r2SCAN predicts that CsCuI<sub>2</sub> (I-4m2) has a formation energy of -0.96 eV/atom.
r2SCAN predicts that MnPdH<sub>3</sub> (C2/c) has a formation energy of -0.03 eV/atom.